Compound  System  Theory  Remark  Result
RhCl(CO)2* dissociation to Rh(CO)2* + Cl* on CH3/Rh(211) with 7.5 CH3 species/nm²  simulation cell of 1.07 nm² in the surface plane  r2SCAN+rVV10//rev-vdW-DF2  the same calculation in rev-vdW-DF2 missed its lab check on clean surfaces' barriers; the barrier may be too high, as the path starts above the reactants' lowest state; the saddle has no imaginary mode on a rigid slab; the slab's lower magnetic state isn't used  transition-state level on the energy profile, with the gas-phase reactant as zero -2.20 eV
SiH3OC(CH3)(CHC(CH3)(O))* → acac* + SiH3* on Pt(111)  acac: acetylacetonate  RPBE//rev-vdW-DF2  the path may rise further; it probably has a faster way to split; only an estimate, as no saddle converged; further bonds break past the saddle; the top lies below the separated reactants or products  transition-state level on the energy profile, with the gas-phase reactant as zero 0.64 eV
the reaction N2H4* → NH2NH* + H* on Ru(0001) precovered with 9.8 CO per nm²  1.02 nm² cell  optB88-vdW//rev-vdW-DF2  the same calculation in rev-vdW-DF2 missed its lab check on clean surfaces' barriers; any barrier to entering the layer is left out  transition-state level on the energy profile, with the gas-phase reactant as zero -0.99 eV
elementary step SiH4* → SiH3* + H* on NbSi2(10-12) (Si termination) with CH3 pre-adsorbed at 7.8 per nm²  simulation cell of 1.53 nm² in the surface plane  rev-vdW-DF2  this method missed its lab check on clean surfaces' barriers; the surface itself rearranges; the layer rearranges into a higher form than its reference, and a lower one may exist; may include a further rebuilding of the surface; any barrier to entering the layer is left out  transition-state level on the energy profile, with the gas-phase reactant as zero -0.22 eV
decomposition of adsorbed SiHCl3 to adsorbed SiHCl2 and adsorbed Cl on silicon-terminated tetragonal WSi2(112) with 8.0 preadsorbed chlorine atoms per square nanometer  simulation cell of 1.24 nm² in the surface plane  rev-vdW-DF2  this method missed its lab check on clean surfaces' barriers; the layer has a lower arrangement that the search missed; the surface itself rearranges; counts from the reactant's rearranged layer; the top may be too high, as its layer is in a higher form than the reactant's; may include a further rebuilding of the surface  transition-state level on the energy profile, with the gas-phase reactant as zero 3.28 eV; TS energy shift, covered minus clean surface, gas-referenced 3.15 eV
reaction MoO2(acac)2* → MoO2(CH3C(O)CC(CH3)O)(acac)* + H* on Mo(110) precovered with 9.1 CO per nm²  1.75 nm² cell, acac: acetylacetonate  RPBE//rev-vdW-DF2  -  transition-state level on the energy profile, with the gas-phase reactant as zero 1.94 eV; TS energy shift, covered minus clean surface, gas-referenced 3.98 eV
MoF5* → MoF4* + F* on Cl-precovered, Si-terminated Mo3Si(110) (7.4 Cl/nm²)  simulation cell of 1.35 nm² in the surface plane  r2SCAN+rVV10//rev-vdW-DF2  the same calculation in rev-vdW-DF2 missed its lab check on clean surfaces' barriers; the saddle has no imaginary mode on a rigid slab; the layer rearranges into a higher form than its reference, and a lower one may exist; any barrier to entering the layer is left out  transition-state level on the energy profile, with the gas-phase reactant as zero -0.90 eV
reaction Sc(Me-amd)3* → Sc(CH3NC(CH3)NCH2)(Me-amd)2* + H* on Al/Sc-terminated Al3Sc(111) precovered with 10.3 Sc per nm²  2.03 nm² cell, Me-amd: N,N'-dimethylacetamidinate  RPBE//rev-vdW-DF2  the barrier may be too high, as the path starts above the reactants' lowest state; the surface itself rearranges  transition-state level on the energy profile, with the gas-phase reactant as zero -1.78 eV
Ir(CH2CHCH2)(CO)3* dissociation to Ir(CO)3* + CH2CHCH2* on CH2CHCH2-precovered Ir(211) (2.2 CH2CHCH2 nm⁻²)  simulation cell of 1.82 nm² in the surface plane  r2SCAN+rVV10//rev-vdW-DF2  the same calculation in rev-vdW-DF2 missed its lab check on clean surfaces' barriers; only an estimate, as no saddle converged  transition-state level on the energy profile, with the gas-phase reactant as zero -3.47 eV; TS energy shift, covered minus clean surface, gas-referenced 0.92 eV
reaction CoCp(CO)2* → CoCp(CO)* + CO* on Co/Si-terminated CoSi(100) precovered with 6.4 Cl per nm²  simulation cell of 1.56 nm² in the surface plane  r2SCAN+rVV10//rev-vdW-DF2  the same calculation in rev-vdW-DF2 missed its lab check on clean surfaces' barriers; the barrier may be too high, as the path starts above the reactants' lowest state; any barrier to entering the layer is left out; the slab's lower magnetic state isn't used  transition-state level on the energy profile, with the gas-phase reactant as zero -0.63 eV
reaction Ni(tmeda)Cl2* → NiCl2* + tmeda* on Al/Ni-terminated NiAl(110) precovered with 3.0 CH3CH(CH2)CH3 per nm²  1.64 nm² cell, tmeda: tetramethylethylenediamine  r2SCAN+rVV10//rev-vdW-DF2  the same calculation in rev-vdW-DF2 missed its lab check on clean surfaces' barriers; the path may rise further; any barrier to entering the layer is left out; only an estimate, as no saddle converged; may be bound too weakly, as this method favours another spin  transition-state level on the energy profile, with the gas-phase reactant as zero -0.49 eV
SiH3N(CH3)2* → N(CH3)2* + SiH3* on tetragonal MoSi2(112) (Si-terminated) with 16.9 Si/nm² preadsorbed  simulation cell of 1.24 nm² in the surface plane  rev-vdW-DF2  this method missed its lab check on clean surfaces' barriers; the layer has a lower arrangement that the search missed; the surface itself rearranges; the layer rearranges into a lower form than its reference  transition-state level on the energy profile, with the gas-phase reactant as zero -0.73 eV; TS energy shift, covered minus clean surface, gas-referenced 0.11 eV
reaction H2* → 2 H* on Si-terminated TaSi2(10-12) precovered with 9.2 Cl per nm²  simulation cell of 1.53 nm² in the surface plane  optB88-vdW//rev-vdW-DF2  the same calculation in rev-vdW-DF2 missed its lab check on clean surfaces' barriers; the layer has a lower arrangement that the search missed; the surface itself rearranges; counts from the reactant's rearranged layer; the top may be too high, as its layer is in a higher form than the reactant's; may include a further rebuilding of the surface; the layer is metastable; getting through the layer probably has a higher barrier  transition-state level on the energy profile, with the gas-phase reactant as zero 0.50 eV
reaction Cu(iPr-amd)* → Cu(CH3CH(CH2)NC(CH3)NCH(CH3)CH3)* + H* on Al-terminated θ-CuAl2(001) precovered with 5.5 C2H5 per nm²  1.83 nm² cell, iPr-amd: N,N'-diisopropylacetamidinate  rev-vdW-DF2  this method missed its lab check on clean surfaces' barriers; the surface itself rearranges; the layer rearranges into a higher form than its reference, and a lower one may exist  transition-state level on the energy profile, with the gas-phase reactant as zero -0.32 eV; TS energy shift, covered minus clean surface, gas-referenced 2.55 eV
the reaction SiH3N(CH3)2* → SiH2N(CH3)2* + H* on Si-terminated C54-TiSi2(111) precovered with 13.2 F per nm²  1.36 nm² cell  RPBE//rev-vdW-DF2  the layer has a lower arrangement that the search missed; the barrier may be too high, as the path starts above the reactants' lowest state; the surface itself rearranges; counts from the reactant's rearranged layer; the top may be too high, as its layer is in a higher form than the reactant's; the search may have missed a lower arrangement of the layer; may include a further rebuilding of the surface; the layer is metastable; any barrier to entering the layer is left out  transition-state level on the energy profile, with the gas-phase reactant as zero 0.78 eV
the reaction NiCp(NO)* → Ni(NO)* + (Cp)* on Ni/Si-terminated NiSi(111) precovered with 2.6 N(CH3)2 per nm²  1.16 nm² cell  optB88-vdW//rev-vdW-DF2  the same calculation in rev-vdW-DF2 missed its lab check on clean surfaces' barriers; the layer rearranges into a higher form than its reference, and a lower one may exist; the path may rise further; only an estimate, as no saddle converged  transition-state level on the energy profile, with the gas-phase reactant as zero -0.71 eV
reaction Si3H8* → SiH3SiH2* + SiH3* on Si-terminated PtSi(011) (axes b < a < c) precovered with 4.4 PF3 per nm²  simulation cell of 1.58 nm² in the surface plane  RPBE//rev-vdW-DF2  the layer has a lower arrangement that the search missed; the layer rearranges into a lower form than its reference; the search may have missed a lower arrangement of the layer; only an estimate, as no saddle converged  transition-state level on the energy profile, with the gas-phase reactant as zero 0.77 eV; TS energy shift, covered minus clean surface, gas-referenced -0.38 eV
reaction RuCp2* → Ru(Cp)* + (Cp)* on Al-terminated RuAl(100) precovered with 16.1 H per nm²  simulation cell of 1.61 nm² in the surface plane  rev-vdW-DF2  this method missed its lab check on clean surfaces' barriers; any barrier to entering the layer is left out; the saddle is mainly another motion than the bond's breaking  transition-state level on the energy profile, with the gas-phase reactant as zero -0.28 eV
elementary step SiCl4* → SiCl3* + Cl* on NiSi2(111) (Si termination) with CH2CHCH2 pre-adsorbed at 5.2 per nm²  simulation cell of 1.15 nm² in the surface plane  optB88-vdW//rev-vdW-DF2  the same calculation in rev-vdW-DF2 missed its lab check on clean surfaces' barriers; the layer has a lower arrangement that the search missed; the surface itself rearranges; the search may have missed a lower arrangement of the layer; the barrier may be too low, as DFT didn't follow the whole path  transition-state level on the energy profile, with the gas-phase reactant as zero 1.58 eV